Computed values

LAK on r2SCAN geometries run on indium zinc oxide (amorphous, 1 In per 3 Zn), O atom (neighbours Zn at 1.96 Å (which has 4 O), Zn at 2.02 Å (3 O), Zn at 2.09 Å (4 O), In at 2.23 Å (6 O); 2.58 Å from the defect) at interstitial H (charge -1; as H on metal; nearest metals Zn at 1.6 Å, Zn at 1.7 Å, Zn at 2.7 Å, In at 2.9 Å and Zn at 3.2 Å) (remark: such values missed their lab check; a learned potential made the glass; usually not the lowest form at this charge; includes a lasting rearrangement of the glass) finished: quadrupole coupling C_Q of ¹⁷O = 2.40 MHz, field-gradient asymmetry η = 0.57
r2SCAN run on amorphous oxide with a metal composition of In:Ga:Zn = 2:3:1, O atom (bonded to 2 In and 1 Ga; 3.29 Å from the defect) at an O vacancy (charge 0; the missing O was bonded to 1 In and 2 Ga; nearest metals Ga at 1.6 Å, In at 1.7 Å, Ga at 2.8 Å, Ga at 3.2 Å and Ga at 3.6 Å) (remark: such values missed their lab check; a learned potential made the glass; includes a lasting rearrangement of the glass) finished: quadrupole coupling C_Q of ¹⁷O = 4.69 MHz, field-gradient asymmetry η = 0.29
r2SCAN run on amorphous In-Ga-Zn oxide (In:Ga:Zn = 1:1:2), O atom (bonded to 1 Ga and 3 Zn; 3.55 Å from the defect) at two interstitial H from a split H2 (charge 0; as one H on metal and a hydroxyl; the metals nearest to either H are Zn at 1.6 Å, Zn at 2.5 Å, In at 2.6 Å, In at 2.6 Å and In at 2.8 Å) (remark: such values missed their lab check; a learned potential made the glass; the sign means little, as η is near 1) finished: quadrupole coupling C_Q of ¹⁷O = 1.13 MHz, field-gradient asymmetry η = 0.97
LAK on r2SCAN geometries run on indium zinc oxide (amorphous, 2 In per 1 Zn), O atom (bonded to 2 In and 2 Zn at 1.98 to 2.15 Å), melt-quench model no. 4, without defects (remark: such values missed their lab check; a learned potential made the glass) finished: quadrupole coupling C_Q of ¹⁷O = -1.65 MHz